1T-HfSe2 (space group P-3m1, no. 164), Zr_Hf defect, sublattice concentration 1/9 by PBE+D3(BJ) -> energy of substitution -0.04 eV
ordered Ga0.75Al0.25P (space group Amm2, no. 38), S_P defect (next to 4 Ga), sublattice concentration 1/16 by DFT (PBE) -> energy of substitution 0.60 eV
InN, Pb_In defect, sublattice concentration 1/18 by DFT-LDA -> energy of substitution 1.77 eV
Sb2SSeI2 (space group Pmn21, no. 31), Si_Sb defect (3-fold site), sublattice concentration 1/8 by PBE+D3(BJ) -> energy of substitution 0.91 eV
CoCuAl (space group F-43m, no. 216), Cd_Al defect, sublattice concentration 1/8 by DFT (PBEsol) -> energy of substitution 1.39 eV
chalcopyrite CuGaSe2 (space group I-42d), Pb substituting for Cu, under -1.6% of biaxial strain in the (001) plane, 1 in 8 by DFT (PBEsol) -> energy of substitution 1.86 eV
LaZnSbS (space group P4/nmm, no. 129), Zr_La defect, sublattice concentration 1/8 by PET-MAD-S 1.6 (machine-learned potential) -> energy of substitution 2.13 eV
Na2WO4 (space group Fd-3m, no. 227), Nb_W defect, sublattice concentration 1/4 by r2SCAN meta-GGA (remark: doubtful: it includes the strain energy of another functional's geometry) -> energy of substitution 1.89 eV
MgLu2S4 (space group I41/amd, no. 141), Cd_Mg defect, sublattice concentration 1/4 by SevenNet-l3i5 (machine-learned potential) -> energy of substitution 1.50 eV
4Hc-TaSe2 (space group P63mc, no. 186), Sb_Se defect (site 2 of 4), sublattice concentration 1/24 by PET-OMAD-S (machine-learned potential) (remark: doubtful: it includes the strain energy of another functional's geometry) -> energy of substitution 1.89 eV
InNbSe2Te2 (space group P2/m, no. 10), S_Te defect, sublattice concentration 1/8 by PBE+D3(BJ) -> energy of substitution -0.69 eV
tetragonal SrHfO3 (space group I4/mcm, no. 140), Pb_Sr defect, sublattice concentration 1/8 by PET-OMat-S (machine-learned potential) -> energy of substitution 4.06 eV
In2GaSb3 (space group Cm, no. 8), Te_Sb defect (next to 2 Ga and 2 In), sublattice concentration 1/15 by PET-MAD-S 1.6 (machine-learned potential) -> energy of substitution -0.23 eV
ordered Hf0.5Zr0.5Se1.5Te0.5 (space group Pm, no. 6), Nb_Zr defect, sublattice concentration 1/4 by DFT (PBE) (remark: doubtful: it includes the strain energy of another functional's geometry) -> energy of substitution 2.09 eV
ordered SnSe1.5S0.5, Al_Sn defect (next to 6 Se) in a sheet, sublattice concentration 1/12 by DFT (PBE) -> energy of substitution -0.32 eV
ZrSnS4 (space group P3m1, no. 156), Ga_Sn defect, sublattice concentration 1/4 by SevenNet-0+D3(BJ) (machine-learned potential) -> energy of substitution 0.14 eV